Computed values

r2SCAN + Boltzmann transport gives stage-1 LiC$_{6}$ (remark: this method missed its lab check) a phonon-limited electrical resistivity along a at 295 K of 2.25 μΩ cm, a phonon-limited electrical resistivity along c at 295 K of 17.6 μΩ cm and a direction-averaged phonon-limited resistivity at 295 K of 3.17 μΩ cm.

optB88-vdW//rev-vdW-DF2 gives an adlayer of Cp on Ni/Si-terminated NiSi(010) (axes b < a < c) (1.73 nm² cell) (remark: not checked against measurements; at best metastable in rev-vdW-DF2) an average formation energy per adsorbate at a coverage of 4.6 nm⁻², relative to gas-phase CH$_{4}$ and H$_{2}$ of 5.37 eV.

r2SCAN ΔSCF on r2SCAN+rVV10 geometries predicts that an O atom (in C4H10AlO4; bonded to 2 O) of the adsorbed product of the step O-AlMe(OiPr)* + O3 → O-AlMe(OCMe2-OOOH)* (earlier: AlMe2(OiPr) monomer binds at O-H and loses Me as CH4) on α-cristobalite SiO$_{2}$(101) surface with 4.9 single silanol groups per nm² (coverage 0.61 per nm²) (remark: its lab check passed, but had no case like this; the product may have lower forms; less sure, as electrons probably drifted into a level that the hole pulls down) has a binding energy E$_{b}$ of the oxygen 1s level with respect to the vacuum level of the surface without adsorbates (calibrated to one measured line) of 540.29 eV, an O 1s CLS relative to the substrate component of 2.32 eV and a core-hole screening contribution to the O 1s BE shift relative to the substrate signal of -0.32 eV.

HSE06+D3(BJ) predicts that interstitial H near the interface of amorphous HfO2 on monolayer MoS2 (4.3 Å into the amorphous HfO2 from interface 1, bonded to 1 Hf + 1 O at charge +1, bonded to 2 Hf at charge -1) (remark: one site in one model; shallow levels aren't counted) has an energetically favoured defect charge q throughout the energy gap of single-layer MoS$_{2}$ of 1 e.

ωB97X-D3(BJ) predicts that gaseous Ni(MeCp)2⁻ (doublet, anion of: bis(methylcyclopentadienyl)nickel) has a zero point energy (ZPE) of 5.967 eV.

ωB97M-V with measured sublimation enthalpies and rev-vdW-DF2's formation energy of the solid predicts that the reaction Cu(hfac)(vtms)(g) + 3 Al(CH3CH(CH2)CH3)3(g) → CuAl2(s) + Al(CH3CH(CH2)CH3)2(hfac)(g) + vtms(g) + 7/2 CH3CH(CH3)CH3(g) + 7/2 CH3C(CH2)CH3(g) (hfac: hexafluoroacetylacetonate, vtms: vinyltrimethylsilane, SiC5H12) (remark: this method missed its lab check) has an enthalpy change of the reaction at 298 K of -2.19 eV.

HSE06 on r2SCAN geometries predicts that an O atom (bonded to 3 In; 3.87 Å from the defect) at an O vacancy (charge +2; the missing O was bonded to 3 In and 1 Zn; nearest metals In at 2.4 Å, In at 2.4 Å, In at 2.4 Å, Zn at 2.9 Å and In at 3.2 Å) in In-Ga-Zn oxide (amorphous, 3:1:2 metal atomic ratio) (remark: such values missed their lab check; a learned potential made the glass) has a ¹⁷O quadrupolar coupling constant C_Q of 4.31 MHz.

ωB97X-D3(BJ) predicts that the gas-phase oxidative addition RhH(CO)3 + SiH2Cl2 → RhH2(SiHCl2)(CO)3 has an entropy of reaction at 298 K and 1 bar of -175.7 J/(mol K) and a reaction zero-point energy change ΔE$_{ZPE}$ of 6.1 kJ mol⁻¹.

r2SCAN ΔSCF on r2SCAN+rVV10 geometries predicts that a Cl atom (in Cl3Ti; bonded to Ti; Cl-Ti 2.22 Å) of reacted TiCl4 (split into Cl3Ti (on Al and O) and Cl (on Al)) on bare a-Al$_{2}$O$_{3}$ surface (coverage 0.90 per nm²) (remark: its lab check passed, but had no case like this; one small patch, and a learned potential made the glass; other products may be lower) has a binding energy E$_{b}$ of the chlorine 2p3/2 level with respect to the vacuum level of the surface without adsorbates (calibrated to one measured line) of 204.85 eV.

LAK + Landauer transport predicts that the L12 Al3Sc(111) / 1 atomic plane of rock-salt TiN(001) / L12 Al3Sc(111) junction (listed from the bottom up, matched at 3:10:3 surface cells, strained by up to 2.3%, close-packed rows parallel, the two leads aligned) (remark: the same calculation in r2SCAN missed its lab check on sharp joins of pure metals; an idealized interface) has an area-normalized resistance of 1.78 fΩ m², an average reflection probability R of 49.0 % and an areal Landauer conductance of 0.2761 ×10¹⁵ S/m².

r²SCAN predicts that an In atom (with a share of the trapped electrons; neighbours O at 2.23, 2.43, 2.44 and 2.44 Å; nearest metal Ga at 3.04 Å; 2.01 Å from the defect) at an O vacancy holding one H (charge -1; as H on metal; the missing O was bonded to 1 In and 2 Ga; nearest metals Ga at 1.9 Å, In at 2.0 Å, Ga at 2.4 Å, Ga at 3.4 Å and Ga at 3.6 Å) in amorphous indium gallium oxide with an atomic In:Ga ratio of 1:5 (remark: not checked against measurements; a learned potential made the glass; metals trap two of the electrons, and in HSE06 such forms are almost never as stable as charge +1; without the cell's charged background, about 0.2 eV higher per unit of positive charge; with the core hole its sign may differ) has a ΔE$_{B}$(In 1s, initial state) with respect to the pristine-film In average of 0.06 eV and an In 1s BE shift (initial state only, same atom, defective minus pristine) of -0.02 eV.

TASK on r2SCAN geometries gives Ta-substituted InGaZnO$_{4}$ (R3m, 25% of the Zn sublattice, 3.1×10²¹ cm⁻³) (crystal with Ga and Zn in separate layers, periodic array of neutral dopants, at the undoped r2SCAN lattice, site symmetry m, no spin-orbit coupling) (remark: the same calculation in HSE06 missed its lab check; another form is close in energy, and other methods may prefer it; dopant states pin the Fermi level, so the carrier count is an estimate) a free-carrier optical mass for light polarised along c (rigid-band host, equal electron concentration) of 1.05 m0 and an optical mass tensor component normal to c for undoped host bands rigidly filled to the same electron density of 0.623 m0.

r²SCAN gives an In atom (neighbours O at 2.07, 2.08, 2.11, 2.22, 2.34 and 2.62 Å; nearest metal In at 3.24 Å) in In-Ga-Zn oxide (amorphous, 2:2:1 metal atomic ratio) (defect-free, quenched sample 4) (remark: not checked against measurements; a learned potential made the glass) a ΔE$_{B}$(In 1s, initial state) with respect to the pristine-film In average of 0.16 eV.

HSE06 on r2SCAN+rVV10 geometries predicts that the Nb_Ta point defect in R3c LiTaO$_{3}$, located at the 180° domain wall with wall plane (11$\bar{2}$0) (the Y wall, charge 0, defect at (0.5, 0.5, 0.5) of the non-polar parent's rhombohedral cell, one defect per 81 Å² of wall) (remark: not checked against measurements) has an energy of attraction between the defect and the domain wall (negative if they repel) of -0.008 eV and an abs(E$_{domain}$ 1 − E$_{domain}$ 2) of the defect of 0.002 eV.

r2SCAN on HSE06 geometries predicts that C on N's site next to C on Si's site in beta-Si3N4 (space group P63/m) (charge +2, spin 1/2, on the N site with 3 Si at a mean 1.73 Å, about Cs symmetry, nucleus: C with 2 N at 1.36 Å and 1 C at 1.47 Å, part of the defect, 1.47 Å from the atom with the most spin) has a N↑ − N↓ in the atom's Voronoi cell of -0.006 electrons.

r²SCAN predicts that a free-standing 0.88 nm thick (100) film of CoSi (space group P213) (16 atomic layers, both faces Co/Si-terminated and cut 0.87 Å above the next Co/Si layer) (remark: not checked against measurements; magnetic here, unlike the bulk, perhaps spuriously) has an energy ΔE above the bulk crystalline phase (T = 0 K) of 0.301 eV per atom and an effective surface energy γ$_{eff}$ at 0 K (excess energy per nominal area) of 2.01 J/m^2.

TASK gives a Si dangling bond (backed by three Si, a centre of the Pb family) near the interface of interface between SiO$_{2}$ and Si(110) (1.0 Å into the Si from interface 1) (remark: one site in one model; shallow levels aren't counted) a stable charge state at the Si VBM of 0.00 e and a stable charge state with the Fermi level at the conduction band minimum of Si of -1 e.

PBEsol on HSE06 geometries predicts that a Si dangling bond (backed by three Si) (charge 0; spin moment 1 μB; 0.6 Å into the Si from the interface; nearest its centre are Si at 0.0 Å, Si at 2.3 Å and Si at 2.3 Å) in a stack of HfSiO$_{4}$ layer on the (001) surface of silicon (remark: atoms' shifts narrowly missed their lab check; one small model of the interface) has an initial-state O 1s XPS shift produced by the defect at a single atomic site 4.1 Å from its center of 0.01 eV and an initial-state O 1s XPS shift produced by the defect at a single atomic site 4.3 Å from its center of 0.01 eV.

HSE06 gives interstitial O in BN (space group F-43m) (with the pure elements as reservoirs) (remark: a lower state may be missing; not checked against measurements) an energy of defect formation with the Fermi level at the gap centre of 6.39 eV, a ground-state defect charge for E$_{F}$ − E$_{V}$ = E$_{g}$/2 of 0.00 e, a charge-state +1 formation energy (E$_{F}$ at the VB maximum) of 5.02 eV, a charge-state 0 formation energy (E$_{F}$ at the VB maximum) of 6.39 eV and a charge-state -2 formation energy (E$_{F}$ at the VB maximum) of 17.64 eV.

HSE06 ΔSCF on r2SCAN+rVV10 geometries predicts that a surface Zn atom (bonded to 3 O, and to Cl of the adsorbate; 1.1 Å below the adsorbate-free surface's top heavy atom; one of 2 alike) beside the adsorbed product of the step O-H* + ZrCl4 → O-ZrCl3* + HCl on hydroxyl-covered wurtzite-type ZnO(0001) bearing 5.6 bridge-bonded OH groups per square nanometer (coverage 0.92 per nm²) (remark: its lab check passed, but had no case like this; the slab has an unscreened polarization field; the slab's own field lowers the top's lines by roughly 0.2 eV against the substrate's; the product may have lower forms) has a Zn 2p3/2 CLS relative to the substrate component of 0.53 eV.

ωB97X-D3(BJ) predicts that gaseous MgCp(SH) (name: (cyclopentadienyl)(sulfanyl)magnesium) has a Hirshfeld charge on Mg of 0.52 e, a Hirshfeld charge of the cyclopentadienyl ligand of -0.19 e and a Hirshfeld charge of the sulfanyl group of -0.34 e.

RPBE predicts that the Zr vacancy on Si-terminated C49 ZrSi2(130) (ideal cut, lowest-energy termination) (remark: not checked against measurements; its lowest form is Si vacancy plus Zr vacancy plus Si adatom; a lower form of the defect may exist; this ideal face wouldn't be stable in equilibrium) has an effective formation energy at 300 °C relative to the stoichiometric bulk crystal of 0.32 eV.

ωB97M-V//ωB97X-D3(BJ) predicts that ion-pair production in the gas phase (e + FeBr$_{2}$ → FeBr⁺ + Br⁻ + e) (remark: not checked against measurements) has a thermochemical reaction threshold ΔE(0 K) of 8.60 eV.

HSE06-D3(BJ)//r2SCAN+rVV10 gives the reaction Sc(acac)* + F* + Sn(acac)2(g) → Sc(acac)2* + SnF(acac)(g) at a top Sc atom (originally bonded to 5 F) on 5-coordinated surface site of ScF$_{3}$ (100) (1.62 nm² cell) (remark: not checked against measurements; a state may be metastable; crowded by its periodic images) a ΔE of ligand uptake of 0.31 eV.